## 2H-SnS2 (P-3m1), substitutional P on the S site (P_{S}), under -1.6% of biaxial strain in the (0001) plane, 25% P
PBE+D3(BJ) results
lattice constant a: 3.609 Å
lattice constant c: 5.900 Å
mean distance from the doped site to its 3 nearest neighbours: 2.695 Å
change in volume per atom: 0.189 %

## hexagonal ZrSiC2 (10-10) surface (P63mc), 11.4 Å film
DFT-PBEsol results
surface energy: 1.18 J/m2